| formula | space group | case | method | remark | result |
|---|---|---|---|---|---|
| Sn2PbGeSi4O16 | Cm, monoclinic | - | DFT (r2SCAN) | - | mean distance from Ge to its 6 nearest neighbours 1.906 Å; mean distance from Pb to its 6 nearest neighbours 2.101 Å |
| Ni3AgZn4 | Cmmm | (010) surface, 6.0 Å film | MACE-MPA-0 (machine-learned potential) | - | surface energy 1.57 J/m² |
| zinc-blende SiGe | - | (110) facet, 5.9 Å slab, dangling bonds saturated with H | DFT (PBE) | - | electron affinity 3.13 eV |
| layered LiCoO2 | R-3m | - | DFT (PBEsol) | doubtful | mean electronic relative permittivity 8.863; long-wavelength refractive index (mean over directions) 2.977 |
| SbPbBiO6 | P312, trigonal | neutral vacancy on the oxygen sublattice (V_O), 27 atoms/cell | DFT (r2SCAN) | - | mean outward shift of the defect site's first shell of neighbours 0.074 Å; largest shift of a host atom 0.528 Å |
| GaAlP2 | P3m1, trigonal | (11-20) facet, slab thickness = 7.7 Å | CHGNet 0.3.0 (machine-learned potential) | - | surface energy 0.44 J/m² |
| RuPt2NiAl4 | Pmmm, orthorhombic | - | DFT (r2SCAN) | - | bulk modulus 203 GPa |
| TaNb3N4 | P-6m2, hexagonal | - | DFT (PBE) | - | density of states within about 0.4 eV of the Fermi level 0.195 states/eV per atom |
| In3Se2S | Cm, monoclinic | - | PET-MAD-S 1.6+D3(BJ) (machine-learned potential) | - | volume 28.2 Å³ per atom |
| In2Al4AsP5 | P3m1, trigonal | - | PET-OMat-S (machine-learned potential) | - | volume 23.1 Å³ per atom |
| Ru3Al2Si | P-3m1, trigonal | - | DFT (PBEsol) | - | bulk modulus 243 GPa |
| CdPb3O4 | P4mm, tetragonal | two-dimensional structure, 2 monolayers | r2SCAN+rVV10 | - | hole mass (harmonic mean over directions) 0.655 m_e |